DFT results

According to r2SCAN, NiMnVS4 (Imma) has a net magnetization of 0.57 μ_B/atom.
At the r²SCAN+U level, PaPuO4 (R-3m) shows a net magnetization of 0.00 μ_B/atom.
At the r2SCAN level, Rb2SrPu2O7 (I4/mmm) shows a net magnetization of 0.00 μ_B/atom.
According to r²SCAN+U, Na3Y2CrO6 (C2/m) has a net magnetization of 0.25 μ_B/atom.
At the r²SCAN+U level, MnPaNpO6 (P21/c) shows a net magnetization of 0.00 μ_B/atom.
At the r2SCAN level, Sr2BiRuO6 (C2/m) shows a net magnetization of 0.00 μ_B/atom.
According to r²SCAN+rVV10, RbAgPaTe3 (P21/m) has a net magnetization of 0.00 μ_B/atom.
According to r²SCAN+U, MgZnNiTi3O9 (P3) has a net magnetization of 0.00 μ_B/atom.
According to r2SCAN, Ca2YbRuO6 (P21/c) has a net magnetization of 0.00 μ_B/atom.
At the r2SCAN level, ScFeRu (Imma) shows a net magnetization of 0.84 μ_B/atom.
According to r2SCAN, Y2Fe17N3 (P63/mmc) has a net magnetization of 2.00 μ_B/atom.
According to r2SCAN, LaCoSiN (P4/nmm) has a net magnetization of 0.00 μ_B/atom.